According to r2SCAN+U, trigonal Ta₂Mn₄O₉ (space group P3̄c1, #165) has an E_form of -2.62 eV/atom. According to r2SCAN, Ni3Fe2Te2O12 (space group R3) has a stabilisation energy of non-collinear magnetic order with respect to the lowest-energy collinear order of 0.0 meV per magnetic atom, an energy gain of noncollinear order at fixed geometry of 0.0 meV per magnetic atom, a stabilisation energy of non-coplanar magnetic order with respect to the lowest-energy planar or collinear order of 0.0 meV per magnetic atom, an energy gain of the lowest magnetic state found (collinear or noncollinear) over the trial's own order of 0.0 meV per magnetic atom, a m_net per magnetic atom (spins free to rotate) of 1.60 μ_B and a magnetization allowing for noncollinear spins of 0.47 T. According to a fit to the RPA's screening (on r2SCAN's bands), KZnP (space group P63/mmc) has a range-separation parameter of 1.18 Å⁻¹. According to HSE06, monoclinic LuRbSiO₄ (space group P2₁, #4) has a total magnetic moment per atom of 0.00 μB/atom. At the r2SCAN level, orthorhombic Ir₆Mn₆Tc (space group Cmcm, #63) shows an E_form of -0.32 eV/atom. At the r2SCAN+U+rVV10 level, orthorhombic FeCs₂Cl₄ (space group Imma, #74) shows a total magnetic moment per atom of 0.00 μB/atom. According to r2SCAN, hexagonal PtCeSb (space group P6₃mc, #186) has a cell volume per atom of 24.7 Å3/atom. At the PET-MAD, by classical dynamics at 300 K level, BaThO3 (space group Pnma) (temperature: 1600) shows a linear thermal expansion coefficient at room temperature from molecular dynamics with a universal interatomic potential of 10.2 ppm/K. At the r2SCAN level, HoTiSi (space group P4/nmm) (no spin) shows an E_form of -0.72 eV/atom. At the r2SCAN+rVV10 level, Rb2CuTaSe4 (space group C2) shows a total magnetic moment per atom of 0.00 μB/atom. According to r2SCAN, orthorhombic SrGeF₄ (space group Cmcm, #63) has a density ρ of 4.13 g/cm³, a formation energy with respect to competing phases of 131 meV/atom and a cohesive energy of 4.68 eV/atom. At the r2SCAN level, LiSrScF6 (space group P321) shows an E_form of -3.97 eV/atom.